First-principles data

KNaSb(AsF6)F4 (P1) / derived from HSE06, and from the study of self-trapping (r2SCAN+rVV10, with the carrier's self-interaction removed), with any spin-orbit correction / calculated band gap (including any spin-orbit correction) minus the self-trapped hole level depth 1.46 eV